Computed values

Sc2GaF9 (P-3m1) / r2SCAN / crystallographic density Dx 2.99 g/cm³ / decomposition energy (negative if stable) 5 meV per atom / cohesive energy per atom 5.37 eV atom⁻¹
KNa2MgP (P4/nmm) / r2SCAN+rVV10 / crystallographic density Dx 1.56 g/cm³ / decomposition energy (negative if stable) 41 meV per atom / cohesive energy per atom 2.16 eV atom⁻¹ / D(EF) 0.18 per eV per atom
CaGeP2S6 (Pc, No. 7) / r2SCAN / crystallographic density Dx 2.72 g/cm³ / decomposition energy (negative if stable) 30 meV per atom / cohesive energy per atom 3.80 eV atom⁻¹
CaMg2GaN3 (Imm2, No. 44) / r2SCAN / crystallographic density Dx 3.52 g/cm³ / decomposition energy (negative if stable) 40 meV per atom / cohesive energy per atom 4.11 eV atom⁻¹
cadmium tin phosphide chalcopyrite / r2SCAN+rVV10 / crystallographic density Dx 4.82 g/cm³ / decomposition energy (negative if stable) -31 meV per atom / cohesive energy per atom 3.14 eV atom⁻¹ [experimental value: density = 4.85 g/cm³ (chalcopyrite, 298 K, X-ray)]
InOI (indium oxyiodide) (Pmmn, No. 59) / vdW-DF3-opt2 / crystallographic density Dx 5.87 g/cm³ / decomposition energy (negative if stable) 32 meV per atom
BaCuSi2O6 (Han purple) (Pmmm, No. 47) / r2SCAN / crystallographic density Dx 5.92 g/cm³ / decomposition energy (negative if stable) 577 meV per atom / cohesive energy per atom 5.35 eV atom⁻¹ / D(EF) 0.11 per eV per atom
LiPtSb (P63mc, No. 186) / r2SCAN / crystallographic density Dx 9.68 g/cm³ / decomposition energy (negative if stable) 27 meV per atom / cohesive energy per atom 3.91 eV atom⁻¹ / D(EF) 0.33 per eV per atom
InSbTe2 (P4/mmm, No. 123) / r2SCAN / crystallographic density Dx 6.60 g/cm³ / cohesive energy per atom 2.57 eV atom⁻¹ / D(EF) 0.344 per eV per atom
BaSrTi2O6 (BST50) (Cm, No. 8) / r2SCAN / crystallographic density Dx 5.55 g/cm³ / decomposition energy (negative if stable) 2 meV per atom / cohesive energy per atom 6.45 eV atom⁻¹
AlB2-type tantalum diboride / r2SCAN / crystallographic density Dx 12.30 g/cm³ / cohesive energy per atom 7.46 eV atom⁻¹ / D(EF) 0.31 per eV per atom [experimental value: density = 12.58 g/cm³, cohesive energy = 502.9 kcal/mol, or 7.269 eV per atom (derived from the formation enthalpy)]
NaLiSO4 (P1) / r2SCAN / crystallographic density Dx 2.48 g/cm³ / cohesive energy per atom 4.37 eV atom⁻¹ [experimental value: NaLiSO4 (hexagonal, P31c): density = 2.54 g/cm³]